Simulation summary

With r2SCAN+rVV10, we obtain for the reaction Si-C + HF → Si-F + H-C of one molecule with one Si-C bond in hydrogenated a-SiCN containing 39 atom % H (Si36N22C28H54 supercell) (at one 1.87 Å bond picked for a low transition state, with the attacked Si bonded to 4 C, and the leaving C to 1 H and 3 Si at angles of 85°, 104° and 123° to the bond, in the product) (remark: the glass is a bond-switching model) a net charge on the attacked Si by Bader partitioning of 2.90 e, a QTAIM charge of the leaving C atom of -1.43 e, a Bader charge on the F atom of the molecule of -0.88 e and a Bader charge q(H) of the transferred atom of 0.05 e.